Simulation summary

compound, space group, case, functional, result
Ti3Ir2NiIn2Al, -, "(010) film, about 13 Å thick (on the ordered crystal's own axes), with Mg for the outermost In", PBEsol, workfunction 4.2 eV
TaMo3S6Se2, "P-6m2, no. 187", -, r²SCAN+D3(BJ), D(E) averaged from about 0.4 eV below to about 0.4 eV above EF 0.186 states/eV per atom